Relaxed structures from a DFT study of one impact of a neutral 25 eV Ar atom on bare amorphous Al2O3; incident along the normal, on a line that passes 0.79 Å from O 0.6 Å below the top and 0.88 Å from Al 1.2 Å below the top

They can include metastable forms, forms that only their symmetry keeps from distorting, and reference structures, such as a clean host or a free molecule. Many lattices were held, and may come from another functional. Learned potentials proposed many of the starting structures, and made any amorphous part.

A slab after an impact (72 Al, 12 H and 114 O atoms), relaxed in r2SCAN with the first 60 atoms held:
198
Lattice="10.2898 10.699 0 -10.437 10.699 0 0 0 24.1" pbc="T T F"
H 0.559 4.656 2
H 0.485 15.355 2
H -0.83 11.412 2.199
H 9.533 11.412 2.199
H -4.731 10.403 2.731
H 5.632 10.403 2.731
O 0.467 5.129 2.829
O -0.616 10.666 2.761
O 9.748 10.666 2.761
O 0.393 15.828 2.829
H -1.147 6.821 3.071
H -1.221 17.52 3.071
O -5.282 10.394 3.52
O 5.081 10.394 3.52
H -4.587 14.024 3.611
H 5.776 14.024 3.611
O -1.696 6.339 3.703
H -9.363 10.731 3.696
H 1 10.731 3.696
O -1.77 17.038 3.703
O -0.469 2.857 3.856
O -3.055 9.059 3.923
O 7.309 9.059 3.923
O -0.542 13.556 3.856
O -3.043 11.811 4.008
O 7.321 11.811 4.008
O -5.227 13.43 4.013
O 5.137 13.43 4.013
O 2.407 3.369 4.13
Al -0.915 4.684 4.081
Al 1.776 5.05 4.104
O 2.843 6.349 4.106
Al -1.723 10.293 4.097
Al 8.641 10.293 4.097
O 2.334 14.068 4.13
Al -0.988 15.383 4.081
Al 1.702 15.749 4.104
O 2.77 17.048 4.106
O -8.729 11.228 4.281
O 1.634 11.228 4.281
Al 1.059 2.227 4.485
Al 0.985 12.926 4.485
O -2.481 4.029 4.639
Al -4.743 11.76 4.626
Al 5.621 11.76 4.626
O -2.555 14.728 4.639
O -0.754 8.793 4.656
O -0.828 19.492 4.656
Al -1.891 2.212 4.85
Al -4.665 9.097 4.78
Al 5.698 9.097 4.78
Al -1.964 12.911 4.85
Al -2.292 7.673 4.858
Al -2.366 18.371 4.858
O -6.587 9.044 5.201
O 3.776 9.044 5.201
O 0.419 4.942 5.326
Al -6.573 13.875 5.336
Al 3.79 13.875 5.336
O 0.345 15.641 5.326
O -1.047 11.381 5.435
Al 2.965 18.154 5.37
Al 3.129 7.357 5.499
Al -7.423 10.641 5.521
Al 2.934 10.636 5.483
O -6.413 12.063 5.468
O 3.962 12.056 5.492
O -4.07 7.542 5.611
O 6.348 7.584 5.593
O 9.169 11.42 5.625
O 5.954 10.399 5.991
O -4.412 10.452 5.977
Al -3.538 3.97 6.114
Al -3.529 14.845 6.138
O 0.827 2.341 6.235
Al -0.055 8.208 6.159
O 0.75 12.999 6.229
O -5.271 14.805 6.233
O 5.027 14.964 6.156
Al -0.171 19.044 6.232
O 7.147 12.938 6.266
O 1.483 18.465 6.256
O -1.381 7.05 6.371
O -1.453 17.866 6.406
O 1.59 7.548 6.509
O -2.748 13.27 6.545
O 2.779 4.066 6.643
O 2.682 14.724 6.63
O 4.129 6.607 6.714
Al 1.022 4.062 6.756
O -6.515 6.821 6.783
Al 0.169 11.255 6.758
Al 0.909 14.693 6.774
Al 0.36 0.722 6.982
O 1.976 10.643 6.967
O -8.32 10.778 7.049
Al 8.049 11.721 7.099
O -3.116 16.22 7.118
Al 5.9 6.843 7.232
Al -4.814 7.177 7.248
O -0.299 9.51 7.297
O -0.465 20.445 7.269
O -2.724 4.736 7.353
Al 3.967 15.577 7.649
Al 4.066 4.888 7.703
Al -1.553 5.898 7.714
Al 5.789 10.006 7.705
Al -4.434 10.259 7.724
Al -1.468 16.723 7.766
O 0.056 4.976 7.939
O -0.881 1.612 8.046
Al -2.248 12.594 8.049
O -0.252 15.332 7.982
Al 1.99 17.933 7.959
O -4.158 8.556 8.156
O 7.267 10.755 8.247
O -0.584 12.047 8.2
Al 1.985 7.203 8.283
O 6.247 8.36 8.261
O 0.221 18.157 8.436
O -5.098 5.991 8.524
O -3.111 11.149 8.485
O -5.874 10.704 8.626
O 2.44 16.322 8.624
O 5.295 5.899 8.665
Al 2.595 10.415 8.706
O 4.447 10.621 8.664
O 2.611 5.609 8.824
Al -7.674 10.394 8.786
O -5.828 14.15 8.834
O 4.543 14.184 8.772
O -7.592 8.546 8.914
Al -0.26 19.772 8.925
O 2.79 8.581 9.036
Al -0.166 9.104 9.012
O -2.279 6.73 9.054
O 0.409 7.442 9.175
O 2.312 12.237 9.229
O -9.442 10.335 9.41
O -2.738 13.605 9.43
O -1.761 16.636 9.511
Al -1.27 2.623 9.618
O 0.909 10.353 9.599
Al 0.57 12.099 9.576
O 0.597 2.915 9.66
Al 0.257 4.617 9.684
Al -3.194 8.202 9.696
O 7.329 12.806 9.719
O -1.682 9.193 9.825
O 8.696 9.254 9.829
O -7.833 12.002 9.824
Al 7.061 8.589 9.89
Al 3.432 13.366 9.912
Al 5.919 13.81 9.909
Al -4.391 14.041 9.926
Al -0.448 15.396 9.886
Al 7.939 11.018 9.972
Al 0.845 1.224 10.132
O -1.447 4.346 10.058
Al -6.749 13.309 10.121
Al -2.531 10.667 10.177
O 0.03 13.655 10.173
Al -5.114 6.065 10.3
Al 5.355 6.191 10.366
Al -5.44 10.75 10.431
Al 2.39 16.106 10.392
Al 4.888 10.818 10.468
Al 2.729 5.403 10.649
Al -2.499 5.785 10.636
O -3.972 9.836 10.599
O 6.508 10.149 10.627
O -0.877 1.137 10.659
O -4.048 4.656 10.681
Al -7.468 8.342 10.745
O -5.178 12.531 10.661
O 4.839 12.559 10.675
O 6.657 7.232 10.843
O 0.718 16.36 10.809
O -3.896 7.128 10.869
Al 2.923 8.418 10.903
Al -1.594 13.411 10.888
O 2.888 14.596 10.927
O -4.171 15.474 10.941
O 3.571 17.369 10.858
O 1.025 5.492 10.958
O 3.804 6.773 11.012
Al 0.208 7.072 11.145
O -6.74 9.85 11.065
O -1.59 11.734 11.1
O 3.26 3.883 11.152
O 3.715 9.887 11.235
Al -2.555 16.542 11.176
O -1.608 15.02 11.432
O 1.249 18.932 11.464
O -1.346 6.619 11.631
Al 0.053 17.767 11.621
O 1.425 8.127 11.663
O -1.51 17.578 12.163
